DFT results

Tl₃AsSe₃ (space group R3m, rhombohedral) was studied in r²SCAN+rVV10 shifted to the HSE06 gap, where its theoretical onset above band gap equals 0.29 eV, its onset of direct absorption at 10 per μm equals 2.09 eV, its direct absorption at 589 nm equals 10 per μm and its efficiency of an ideal solar cell 0.5 μm thick by direct absorption equals 26.2 %.

Within r2SCAN meta-GGA, HfHo₂S₅ (space group Pnma, orthorhombic) is found to have a mean electron effective mass of 0.72 electron masses.

Cu₂PtRh (space group R-3m, rhombohedral) was studied in r2SCAN meta-GGA, where its magnetisation equals 0.11 T and its spin polarisation at Fermi level equals -47 %.

HfTi2InC (space group P4/mmm) was studied in r2SCAN meta-GGA, where its field gradient Vzz (Hf) equals -50.7 ×10²¹ V/m², its field gradient's asymmetry (Hf) equals 0.02, its quadrupole coupling size (Hf) equals 4135 MHz, its highest NQR line (Hf) equals 886 MHz, its field gradient Vzz (Ti) equals -11.5 ×10²¹ V/m² and its field gradient's asymmetry (Ti) equals 0.18.

Within r2SCAN meta-GGA, GaPd₂CaGe (space group P4/nmm, tetragonal) is found to have a resistivity times mean free path along worst axis of 17.5 ×10⁻¹⁶ Ω m².

Al₇S₁₀ (space group R32, rhombohedral) was studied in r2SCAN meta-GGA, where its distance to the next valence band equals 0.02 eV.

Within r²SCAN+U, Cr₂Mn₃Ge₃O₁₂ garnet is found to have a gap slope with pressure of 11.2 meV/GPa, a theoretical gap slope with log volume of -1.69 eV, a theoretical least direct gap slope with log volume of -1.69 eV, a log moment slope with log volume of 0.03 and a hydrostatic bulk modulus of 151 GPa.

Sc₈AsSe₃S₄ (space group R-3m, rhombohedral) was studied in r2SCAN meta-GGA, where its states at the Fermi level equals 0.50 per eV per atom.